Simulation summary

Formula; Space group; Case; Functional; Remark; Result
ferroelectric orthorhombic Hf0.5Zr0.5O2 (space group Pca21) with 1.56% of the anion sites occupied by S; -; cell relaxed to zero stress, single Hf16Zr16O63S SQS, all units switched together via the tetragonal structure; DFT-LDA; "the same calculation in r2SCAN+rVV10 missed its lab check; real films switch at far lower fields"; "intrinsic coercive field from the maximum slope of the switching path, forward 15.1 MV/cm; backward intrinsic coercive field (maximum-slope estimate from the switching path) 14.7 MV/cm"
Mo(N(CH3)2)4 + SiH2Cl2 → Mo(N(CH3)2)3(SiHCl2) + HN(CH3)2 (silylation, gas phase); -; -; ωB97M-V//ωB97X-D3(BJ); not checked against measurements; "ΔH_r(T = 298 K) 27.5 kJ mol⁻¹; Δ_rG(100 °C, 1 bar) 18.4 kJ mol⁻¹; Δ_rG(200 °C, 1 bar) 16.6 kJ mol⁻¹; Δ_rG(300 °C, 1 bar) 14.9 kJ mol⁻¹; Δ_rG(400 °C, 1 bar) 13.4 kJ mol⁻¹"
PdSi; Pnma; isolated [010] nanowire with a diameter of 1.36 nm, made, 34 atoms per unit cell, composition Pd17Si17, T = 300 K, transport along the wire axis; PBEsol + non-self-consistent spin-orbit coupling on rescaled r2SCAN geometries; not checked against measurements; "ballistic conductance 7.97 G₀; specific ballistic conductance G_b/A 0.428 ×10¹⁵ S/m²; area-normalized ballistic conductance relative to bulk 0.870; conductivity normalised by its bulk value at the same constant τ 0.479"
gaseous PtCp2; -; name: bis(cyclopentadienyl)platinum; G0W0@ωB97X-D3(BJ)//ωB97X-D3(BJ); not checked against measurements; "binding energy of occupied level 7, counted from the highest, with levels of like energy grouped 10.8 eV; binding energy of occupied level 8, counted from the highest, with levels of like energy grouped 12.5 eV; binding energy of occupied level 9, counted from the highest, with levels of like energy grouped 12.9 eV; binding energy of occupied level 10, counted from the highest, with levels of like energy grouped 13.2 eV; binding energy of occupied level 11, counted from the highest, with levels of like energy grouped 13.5 eV; binding energy of occupied level 12, counted from the highest, with levels of like energy grouped 13.5 eV"
non-crystalline Ga-Zn oxide of metal composition Ga:Zn = 1:5; -; "Zn atom (bonded to 4 O; 3.50 Å from the defect) at an O vacancy holding two H (charge +2; as one H on metal and a hydroxyl; the missing O was bonded to 4 Zn; nearest metals Zn at 1.9 Å, Zn at 2.0 Å, Zn at 2.4 Å, Zn at 2.7 Å and Zn at 3.5 Å)"; r2SCAN meta-GGA; "not checked against measurements; a learned potential made the glass; without the cell's charged background, about 0.2 eV higher per unit of positive charge; with the core hole its sign may differ"; "Zn 1s binding energy shift without final-state effects, relative to the Zn average in the defect-free film -0.07 eV; change in the atom's initial-state Zn 1s binding energy on introducing the defect 0.10 eV"
CH3CO on the Al/Cu-terminated η2-CuAl(001) surface, with a the longest and b the shortest cell axis; -; -; rev-vdW-DF2; -; "net QTAIM charge on the adsorbate -1.03 e; ΔΦ_ads at an area of 1.23 nm² per adsorbate -0.20 eV; highest adsorbate normal-mode frequency (harmonic approximation) 3029 cm-1"
4H-SiC; -; (Sc_Si–F_i) defect complex, 4H polytype, charge 0, on the C site with 4 Si at 1.89 Å and the Si site with 4 C at 1.88 to 1.89 Å, atom: F with 1 C at 1.43 Å and 1 Sc at 1.87 Å, part of the defect; HSE06 ΔSCF on r2SCAN geometries; such values missed their lab check, which had only other elements; F 1s core-level shift with respect to F_C in the +1 charge state -0.54 eV
bare Ti(0001) surface; -; "surface Ti atom (bonded to H and 9 Ti; level with the adsorbate-free surface's top heavy atom; one of 2 alike) beside reacted MeOH (split into CH3O (on Ti) and H (on Ti)), surface concentration Γ = 0.84 nm⁻²"; r2SCAN on r2SCAN+rVV10 geometries; other products may be lower; "atoms-in-molecules (AIM) charge on Ti in the ground state -0.01 e; q_Bader(Ti) with the core hole (hole charge included) -0.56 e; spread of the Ti 2p3/2 initial-state shifts across like atoms (highest minus lowest) 0.06 eV"